Simulation summary

optB88-vdW//rev-vdW-DF2 predicts that the reaction Ru(tmm)(CO)3* → Ru(tmm)(CO)2* + CO* on Ru(0001) precovered with 7.5 NH per nm² (1.59 nm² cell, tmm: trimethylenemethane) (remark: the same calculation in rev-vdW-DF2 missed its lab check on clean surfaces' barriers; the barrier may be too high, as the path starts above the reactants' lowest state; an earlier saddle may be higher; the clean surface's value is doubtful) has an energy of the transition state less that on the clean surface, both relative to the gas of 1.08 eV.